Computed values

Within GGA-PBEsol, a neutral In vacancy in Zr$_5$In$_3$ [P6$_3$/mcm, no. 193] (supercell size: 32 atoms) is found to have a DOS within ~0.4 eV of E$_F$ of 1.042 states/eV per atom. Within r²SCAN+rVV10, NbW$_3$Se$_6$Te$_2$ [Pm, no. 6] is found to have a DOS within ~0.4 eV of E$_F$ of 0.272 states/eV per atom. Within LAK, AlAgPtY3Mg3 [P-6] is found to have a DOS within ~0.4 eV of E$_F$ of 0.623 states/eV per atom. Within GGA-PBEsol, an O dopant on a N site in MoN (molybdenum mononitride) [Pm$\bar{3}$m, no. 221] (site fraction 1/12) is found to have a DOS within ~0.4 eV of E$_F$ of 0.383 states/eV per atom. A neutral Ge antisite on the As site in BaPd$_2$GeAs [I4/mmm, no. 139] (supercell size: 30 atoms) was studied in r²SCAN+rVV10, where its DOS within ~0.4 eV of E$_F$ equals 0.432 states/eV per atom. A Si dopant on a C site (site 2 of 2) in W$_4$C$_3$ [I4/mmm, no. 139] (site fraction 1/15) was studied in SG4, where its DOS within ~0.4 eV of E$_F$ equals 0.421 states/eV per atom. Within r²SCAN+rVV10+SOC, a Te dopant on a P site in CaIrNiP$_2$ [I$\bar{4}$m2, no. 119] (site fraction 1/10) is found to have a DOS within ~0.4 eV of E$_F$ of 0.453 states/eV per atom. YMn2Al2C [P4/mmm, No. 123] was studied in LDA, where its DOS within ~0.4 eV of E$_F$ equals 0.598 states/eV per atom, its spin polarization around the Fermi energy equals -10.98 % and its largest single-site spin moment (m$_{max}$) equals 1.047 Bohr magnetons. MgIn$_2$Ga$_9$ [P4/mmm, no. 123] was studied in GGA-PBEsol, where its DOS within ~0.4 eV of E$_F$ equals 0.377 states/eV per atom. A Mg dopant on an In site (site 1 of 2) in indium(III) antimonide-IV [Cmcm, no. 63] (site fraction 1/12) was studied in r²SCAN (remark: doubtful), where its DOS within ~0.4 eV of E$_F$ equals 0.297 states/eV per atom. A neutral Au antisite on the Rh site in Mg$_4$RhPd$_2$Au [R$\bar{3}$m, no. 166] (supercell size: 32 atoms) was studied in HSE06, where its DOS within ~0.4 eV of E$_F$ equals 0.306 states/eV per atom. Zr substituting for Ta in Ti3TaIn2C2 [P3m1] (1 in 4) was studied in r²SCAN, where its DOS within ~0.4 eV of E$_F$ equals 0.361 states/eV per atom.